Simulation summary

Formula & Space group & Case & Theory & Remark & Result \\
\hline
diamond cubic Si & Fd-3m & S on Si's site next to Sb on Si's site, charge 0, spin 1/2, about C3v symmetry, nucleus: Si with 4 Si at 2.36 to 2.37 Å, 5.87 Å from the atom with the most spin, mean of 6 alike & r2SCAN on HSE06 geometries & the cell is far too small for this state; the isotropic part lacks core polarization & isotropic hyperfine constant a(²⁹Si) -19.5 MHz; silicon-29 dipolar hyperfine coupling constant (A∥ − A_iso)/2 -0.49 MHz \\
amorphous oxide with a metal composition of In:Ga:Zn = 2:3:1 & - & O atom (bonded to 2 In and 1 Ga; 2.66 Å from the defect) at interstitial H (charge -1; as a hydroxyl; nearest metals Zn at 2.4 Å, Ga at 2.6 Å, In at 2.7 Å, In at 2.8 Å and Ga at 3.0 Å) & HSE06 on r2SCAN geometries & such values missed their lab check; a learned potential made the glass; it may ionize in a larger cell; metals trap two of the electrons, and in HSE06 such forms are almost never as stable as charge +1 & electric quadrupole coupling constant C_Q of the O-17 nucleus 5.39 MHz \\
HfO₂:La (Pca2₁, 6.25% cation-site substitution, 1.56% of O sites vacant for charge balance) & - & (111) film at +1% biaxial strain, one quasi-random Hf30La2O63 cell, uniform polarization reversal with oxygen crossing the cation planes, through Pbcm & r2SCAN+rVV10 & - & volume per cation at the transition state 33.62 Å³; calculated band-gap energy (at the transition state) 4.01 eV \\
CH₃CH₂I(ads) → CH₃CHI(ads) + H(ads) on Ir(111) at a PF₃ precoverage of 2.9 nm⁻² & - & 1.03 nm² cell & optB88-vdW//rev-vdW-DF2 & the same calculation in rev-vdW-DF2 missed its lab check on clean surfaces' barriers; any barrier to entering the layer is left out; further bonds break past the saddle & transition-state level on the energy profile, with the gas-phase reactant as zero -0.24 eV \\
amorphous HfO₂ with 6.7×10¹⁴ F atoms/cm² & - & ligand transfer F* + GaCl3 → Cl* + GaFCl2, which hands Cl to a top Hf atom (originally bonded to 5 F and 1 O), 1.19 nm² cell & RPBE//r2SCAN+rVV10 & not checked against measurements; one patch of a glass that a learned potential made; the surface is metastable, as it has a lower form & energy of the most strongly bound state found relative to the separated reactants -0.14 eV; ΔE (most strongly bound state found → separated products) 0.77 eV \\
clean niobium (110) surface & - & ordered monolayer of the amine C12H27N (R-NH2 → RNH2*, R = dodecyl), 3.72 molecules per nm², 2 per cell & rev-vdW-DF2 & this kind of calculation missed its lab check & z_max(molecules) − z_max(uncoated surface), excluding H atoms 12.3 Å \\
bare Pt(111) surface & - & W atom (in C5O5W; bonded to 5 C, and to 2 Pt of the surface) of the adsorbed product of the step W(CO)6 → W(CO)5* + CO*, coverage 0.94 per nm² & r2SCAN ΔSCF on r2SCAN+rVV10 geometries & its lab check passed, but had no case like this; the program warned about the relaxation's electronic state; its calibration, in a metal, may not carry over; the product may have lower forms; less sure for a transition metal in a compound & BE(W 4f7/2) relative to the Fermi edge with single-line experimental calibration 31.11 eV \\
clean GaAs(110) & - & C atom (bonded to 3 H and Al; one of 2 alike) of intact adsorbed AlMe3, coverage 0.74 per nm² & r2SCAN ΔSCF on r2SCAN+rVV10 geometries & not checked against measurements & ΔBE(C 1s) vs. C bonded to 3 H and Al in AlMe3(g) -1.00 eV; ΔBE_initial(C 1s) vs. C bonded to 3 H and Al in AlMe3(g) 0.53 eV; final-state effect on the carbon 1s binding-energy shift relative to carbon bonded to 3 H and Al in gas-phase TMA -1.53 eV \\
amorphous oxide with a metal composition of In:Ga:Zn = 10:1:1 & - & Ga atom (with a share of the trapped electrons; neighbours O at 1.84, 1.88 and 1.91 Å; nearest metal In at 2.86 Å; 1.61 Å from the defect) at an O vacancy with one H 2.7 Å away (charge -1; as H on metal; the missing O was bonded to 3 In; the metals nearest to the vacant site are Ga at 1.6 Å, In at 2.1 Å, In at 2.1 Å, In at 2.2 Å and In at 3.9 Å) & LAK on r2SCAN geometries & such values missed their lab check; a learned potential made the glass; it may ionize in a larger cell; metals trap two of the electrons, and in HSE06 such forms are almost never as stable as charge +1; the sign means little, as η is near 1 & ⁷¹Ga QCC (C_Q) -12.6 MHz; quadrupolar asymmetry 0.94 \\
gaseous BuPO3H2 & - & name: butylphosphonic acid & binary-encounter-Bethe (BEB) theory on G0W0 levels//ωB97X-D3(BJ) & this method missed its lab check & peak electron-impact TICS 19.5 Å² \\
GaF₃ in its bulk form & R-3c & etch reaction GaF3(s) + CO(g) → GaF3(CO)(g) & ωB97M-V//r2SCAN+rVV10 & only r2SCAN+rVV10 has a lab check's verdict & energy of the overall reaction per atom removed 2.24 eV \\
freestanding HfO₂ membrane with (001) faces and 6 cation layers, derived from the monoclinic P21/c polymorph & - & 2×1 cell, bare, doped with 1 Zr for Hf per 53 Å² cell, dopants in the second cation layer & one-shot HSE06 on r2SCAN+rVV10 orbitals and geometries & not checked against measurements; the k-mesh can miss a band edge & ionization potential (IP) at the face nearest the dopants 8.15 eV; ionisation potential of the surface furthest from the dopants 8.17 eV; electron affinity χ on the dopant side 2.77 eV; far-side electron affinity 2.79 eV; calculated band-gap energy (counting any surface states) 5.38 eV \\
carbon (C) & Fd3̄m, cubic & Al-N pair (Al_C–N_C), charge +1, spin 1/2, about Cs symmetry, nucleus: C with 4 C at 1.49 to 1.56 Å, 1.49 Å from the atom with the most spin, mean of 2 alike & r2SCAN on HSE06 geometries & probably depends on the cell's size & Voronoi atomic spin population ρ 0.007 electrons \\
heterobilayer of SnSSe over HfSe₂, stacked AbC AcB, with atomic planes S, Sn, Se from the bottom up in the upper layer & - & sites lettered from the bottom, anions in capitals, strained to a common lattice & DFT (LDA) & not checked against measurements; rough, as the gap is nearly or fully closed & vacuum-aligned VBM (upper-side vacuum) -5.345 eV; CB edge position vs. top vacuum level -5.297 eV \\
surface reaction SiHCl₃* → SiCl₃* + H* on CoSi (100), Co/Si-terminated, carrying 1.9 Cp per nm² beforehand & - & 1.56 nm² cell & RPBE//rev-vdW-DF2 & it binds differently on the clean surface; the clean surface's cell may differ in width; the clean surface's value is doubtful & transition-state energy relative to that on the clean surface, both referenced to the gas phase 1.04 eV \\
aqueous conversion of [Zn(C6H18N4)(H2O)2]²⁺ (distorted octahedral, singlet, ligand bound by 4 amine N) to [Zn(C6H18N4)]²⁺ (tetrahedral, singlet, ligand bound by 4 amine N) & - & balanced by liquid water; ligand, in any protonation state: triethylenetetramine & PBE0-D3(BJ)/SMD//B3LYP-D4 with no outer waters & not checked against measurements & standard Gibbs energy change at 25 °C -4.1 kJ/mol \\